{"compound": "InAuBa₃", "space_group": "No. 69", "system": "Mössbauer hyperfine parameters of 197Au", "method": "r²SCAN", "quadrupolar splitting for Au [mm/s]": 0.50, "main component Vzz of the EFG tensor at Au [×10²¹ V/m²]": 4.07, "gold electric field gradient (EFG) asymmetry parameter": 1}
{"compound": "ZnGa3ON3", "space_group": "P1", "system": "S on N's site, site 1a at 0.15 0.33 0.44, in equilibrium with the phases into which the crystal would decompose", "method": "r2SCAN with HSE06 band edges", "remark": "further charges may be stable", "energy of formation for net charge +1 with the electron chemical potential at the VBM [eV]": -0.21}
{"compound": "Zn₄B₆O₁₂Se", "space_group": "No. 217", "system": "at 600 K", "method": "r²SCAN", "lattice thermal conductivity (kL) [W/(m K)]": 9.1, "κ_lat (grain size 100 nm) [W/(m K)]": 4.9, "lattice contribution to the thermal diffusivity [mm²/s]": 2.6}
{"compound": "RuCo₃La₂", "space_group": "No. 8", "method": "r2SCAN + SOC", "orbital moment per Ru atom for M ∥ [0.33 0 1] [Bohr magnetons]": 0.029, "Ru orbital moment for magnetization along the b axis [Bohr magnetons]": 0.020}
{"compound": "VTaO₅", "space_group": "No. 14", "system": "n-type carriers", "method": "HSE06", "Seebeck coefficient S at T = 600 K and doping concentration 1e+21 cm⁻³ [uV/K]": -52}
{"compound": "Al₂MnSi", "space_group": "No. 194", "method": "r2SCAN + SOC", "μ_orb of Mn (spins ∥ [120]) [Bohr magnetons]": 0.006, "manganese orbital moment m_orb for S ∥ a [Bohr magnetons]": 0.007}
{"compound": "trigonal SiO₂(10-10)/AlGaN₂(100) [wurtzite (11-20)] interface", "method": "r2SCAN+rVV10", "work per unit area to separate the interface into two free surfaces [J/m2]": 2.78}
{"compound": "Ag₂Y₃", "space_group": "No. 55", "method": "r²SCAN", "main component Vzz of the EFG tensor at Ag [×10²¹ V/m²]": -12.9, "silver electric field gradient (EFG) asymmetry parameter": 0.08}
{"compound": "monoclinic perovskite ScBiO₃", "system": "n-type carriers", "method": "r2SCAN + SOC", "highest power factor normalised by the relaxation time at 900 K with a Seebeck coefficient of magnitude no less than 100 microvolts per K [×10¹⁰ W/(m K² s)]": 19}
{"compound": "C11b Ni₂Ta", "system": "neutral tantalum vacancy defect, Ta-rich", "method": "r²SCAN", "remark": "ends as Ni on Ta's site beside a vacancy of Ni", "formation energy [eV]": 3.5}
{"compound": "PtCs₂TeO₆", "space_group": "No. 164", "system": "at 300 K", "method": "r²SCAN", "coherences' conductivity κC as a percentage of total lattice thermal conductivity": 2}
{"compound": "PtYCa₂Sr", "space_group": "No. 123", "method": "r²SCAN", "main component Vzz of the EFG tensor at Pt [×10²¹ V/m²]": 30.0, "platinum electric field gradient (EFG) asymmetry parameter": 0.00}
{"compound": "CsRbMnCl4", "space_group": "P21/m", "method": "r2SCAN + SOC", "μ_orb of Mn (spins ∥ [403]) [Bohr magnetons]": 0.005, "Mn orbital moment for magnetization along the b axis [Bohr magnetons]": 0.005}
{"compound": "Na4CuAuAs2", "space_group": "C2/m", "system": "197Au Mössbauer spectrum", "method": "r²SCAN", "quadrupolar splitting for Au [mm/s]": -5.23, "main component Vzz of the EFG tensor at Au [×10²¹ V/m²]": -48.1, "gold electric field gradient (EFG) asymmetry parameter": 0.39}
{"compound": "YBiNi2O6", "space_group": "R3", "method": "r²SCAN", "TC [K]": 170, "mean-field transition temperature TMF [K]": 237, "Weiss constant θ [K]": -241, "magnon energy bandwidth [meV]": 67}
{"compound": "cubic Mo₄GaSe₈", "method": "HSE06", "size of the largest magnetic moment inside any molybdenum atomic sphere [Bohr magnetons]": 0.21}